Calculations on ordered CuI0.25Cl0.75 (space group P-43m) with WC (remark: doubtful: it includes the strain energy of another functional's geometry) yield a mixing energy relative to CuI and CuCl in the F-43m structure of 17.31 meV/atom.